Simulation summary

amorphous InGaZnO4 of low density (5.53 g/cm³), Ga atom (bonded to 4 O; 3.09 Å from the defect) at an O vacancy holding one H (charge -1; as H on metal; the missing O was bonded to 2 In, 1 Ga and 1 Zn; nearest metals Zn at 1.6 Å, In at 2.0 Å, In at 2.7 Å, Ga at 3.3 Å and Zn at 3.4 Å) / DFT-r2SCAN (remark: not checked against measurements; a learned potential made the glass; metals trap two of the electrons, and in HSE06 such forms are almost never as stable as charge +1; includes a lasting rearrangement of the glass; without the cell's charged background, about 0.2 eV higher per unit of positive charge; with the core hole its sign may differ) / Ga 1s BE shift (initial state only) vs. mean Ga BE of the defect-free film: 0.06 eV / defect-induced initial-state shift in the Ga 1s binding energy of the same atom: -0.10 eV